Ga-Sb bond breaking by HBr(aq) in GaSb modeled as a Ga(OH)2(H2O)-SbH2 cluster, microsolvated by 3 additional H2O, c(preassociated etchant) = 1 mol/L, direct path without an adduct by r2SCAN-D4/SMD//B3LYP-D4 (remark: this method missed its lab check; the change with temperature is unreliable; a lower path may exist; the metal has fewer neighbors than in many solids, so may react far more easily than its film; the metal may hold too few waters; ωB97M-V's barriers on metals are below measured ones) → lg(k/s⁻¹) per bond from Eyring theory at 80 °C and c(preassociated etchant) = 1 mol/L 1.8
Cu_i in amorphous Si4O5N2, q = +1, cell-to-cell mean by r²SCAN (remark: not checked against measurements; a learned potential made the glass) → Em for migration 10 Å away from the lowest-energy site 1.82 eV